vdW-DF-C09 run on ordered HfSe1.5S1.5 [No. 6], sheet, 3-layer stack (remark: doubtful: so small a gap may close between the k-points) finished: theoretical band gap = 0.02 eV